Within r²SCAN+rVV10, the reaction Al-O-H* + Zr(NMe2)4 → Al-O-Zr(NMe2)3* + HNMe2 (next cycle's ligand exchange; following O-H* + AlMe3 → O-AlMe2* + CH4 and then O-AlMe2* + H2O → O-AlMe(OH)* + CH4 and then O-AlMe(OH)* + H2O → O-Al(OH)2* + CH4; the grafted Al is bonded to one O and one OH of the surface) on α-cristobalite SiO2(101) with 4.9 single silanols per nm² (1.63 nm² cell) (remark: other bonds change too; the starting surface has a lower form) is found to have a H-N distance at the transition state (a bond that the reaction forms) of 1.50 Å, a Zr-O distance at the transition state (a bond that the reaction forms) of 2.18 Å, a O-H distance at the transition state (a bond that the reaction breaks) of 1.10 Å, a Zr-N distance at the transition state (a bond that the reaction breaks) of 2.20 Å and a lower bound on the transition state's imaginary frequency of 601 cm-1.